First-principles data

Compound; Method; Remark; Result
O-site F dopant in amorphous InGaZnO (In/Ga/Zn = 5/1/3); HISS; "a learned potential made the glass; not checked against measurements; some sites trap no further electrons; some of its traps are shallow in r2SCAN, and may ionise in a larger cell"; σ of ε(+1/-1) over sites 0.29 eV
oxygen interstitial (O_i) in amorphous In-Ga oxide with In:Ga = 1:5; HSE06 (relaxed in HSE06); "a learned potential made the glass; not checked against measurements, and a related check on crystals missed"; σ of ε(0/-2) over sites 0.19 eV
substitutional H on an O site in amorphous indium lanthanum oxide (In/La = 5/1); HSE06 (relaxed in HSE06); "a learned potential made the glass; not checked against measurements; the RPA puts such levels lower in energy; some of its traps are shallow in r2SCAN, and may ionise in a larger cell"; "σ of ε(+1/-1) over sites 0.35 eV; standard deviation of the (+1/-1) charge transition level over sites, after any downhill hop in each charge state 0.24 eV"